DFT-PBEsol gives rocksalt MgO with 2 substitutional Sc_Mg and 1 V_Mg per 16 f.u. (lowest arrangement found, stress-free, space group Fmm2) (remark: not checked against measurements) a lowest zone-centre optical mode frequency (31-atom cell, LO–TO splitting neglected) of 200 cm-1 and a Gamma-point frequency of the top optical branch (31-atom cell, nonanalytic term omitted) of 635 cm-1.

DFT-PBEsol predicts that SrTiO3 (perovskite, 8 f.u. cell, 4 Ba in place of Sr) (one quasi-random cell, (111) film at -2% biaxial strain, space group Cc) (remark: not checked against measurements; for one orientation of the dopants) has a lowest zone-centre optical mode frequency (40-atom cell, LO–TO splitting neglected) of 92 cm-1 and a Gamma-point frequency of the top optical branch (40-atom cell, nonanalytic term omitted) of 825 cm-1.

DFT-PBEsol gives rutile-phase TiO2 containing 1 Ga and 1 Sb in place of Ti atoms per 16 formula units (lowest arrangement found, stress-free, space group Fmm2) (remark: not checked against measurements; its symmetry isn't settled) a lowest zone-centre optical mode frequency (48-atom cell, LO–TO splitting neglected) of 16 cm-1 and a Gamma-point frequency of the top optical branch (48-atom cell, nonanalytic term omitted) of 791 cm-1.

DFT-PBEsol gives Sc_Mg + V_Mg co-doped rocksalt MgO (4 and 2 per 16 f.u.) (lowest arrangement found, stress-free, space group C2/m) (remark: not checked against measurements) a lowest zone-centre optical mode frequency (30-atom cell, LO–TO splitting neglected) of 174 cm-1 and a Gamma-point frequency of the top optical branch (30-atom cell, nonanalytic term omitted) of 663 cm-1.

DFT-PBEsol predicts that perovskite SrZrO3 with 1 substitutional Y_Zr and 1 interstitial H in 8 formula units (lowest arrangement found, stress-free, space group P1) (remark: not checked against measurements) has a lowest zone-centre optical mode frequency (41-atom cell, LO–TO splitting neglected) of 62 cm-1 and a Gamma-point frequency of the top optical branch (41-atom cell, nonanalytic term omitted) of 2714 cm-1.

DFT-PBEsol gives perovskite BaTiO3:Zn,La (1 Zn_Ti + 2 La_Ba per 8 f.u.) (lowest arrangement found, stress-free, space group Cm) (remark: not checked against measurements) a lowest zone-centre optical mode frequency (40-atom cell, LO–TO splitting neglected) of 59 cm-1 and a Gamma-point frequency of the top optical branch (40-atom cell, nonanalytic term omitted) of 783 cm-1.

DFT-PBEsol gives the 8-formula-unit perovskite BaZrO3 cell containing 1 Bi and 1 Na in place of Ba atoms (lowest arrangement found, stress-free, space group Pm) (remark: not checked against measurements; its force constants are noisier than usual) a lowest zone-centre optical mode frequency (40-atom cell, LO–TO splitting neglected) of 38 cm-1 and a Gamma-point frequency of the top optical branch (40-atom cell, nonanalytic term omitted) of 792 cm-1.

DFT-PBEsol predicts that perovskite-type CaTiO3 with 1 Zn on the Ti sublattice and 1 vacancy on the O sublattice per 8 formula units (lowest arrangement found, stress-free, space group P1) (remark: not checked against measurements) has a lowest zone-centre optical mode frequency (39-atom cell, LO–TO splitting neglected) of 53 cm-1 and a Gamma-point frequency of the top optical branch (39-atom cell, nonanalytic term omitted) of 848 cm-1.

DFT-PBEsol predicts that perovskite BaTiO3 with 2 Y for Ba and 2 Al for Ti in 8 formula units (one quasi-random cell, stress-free, space group Cm) (remark: not checked against measurements; its symmetry isn't settled; a negative frequency is imaginary) has a lowest zone-centre optical mode frequency (40-atom cell, LO–TO splitting neglected) of -21 cm-1 and a Gamma-point frequency of the top optical branch (40-atom cell, nonanalytic term omitted) of 803 cm-1.

DFT-PBEsol predicts that perovskite BaTiO3 with 1 Zn for Ti and 1 O vacancy in 8 formula units (lowest arrangement found, stress-free, space group Cm) (remark: not checked against measurements) has a lowest zone-centre optical mode frequency (39-atom cell, LO–TO splitting neglected) of 92 cm-1 and a Gamma-point frequency of the top optical branch (39-atom cell, nonanalytic term omitted) of 834 cm-1.

DFT-PBEsol predicts that perovskite NaTaO3 ((001) film at +2% biaxial strain, space group Cm) (remark: not checked against measurements) has a lowest zone-centre optical mode frequency (20-atom cell, LO–TO splitting neglected) of 33 cm-1 and a Gamma-point frequency of the top optical branch (20-atom cell, nonanalytic term omitted) of 923 cm-1.

DFT-PBEsol gives an anatase TiO2/SnO2 (001) superlattice (2 and 1 cation planes in turn, stress-free, space group I41/amd) (remark: not checked against measurements) a lowest zone-centre optical mode frequency (36-atom cell, LO–TO splitting neglected) of 46 cm-1 and a Gamma-point frequency of the top optical branch (36-atom cell, nonanalytic term omitted) of 796 cm-1.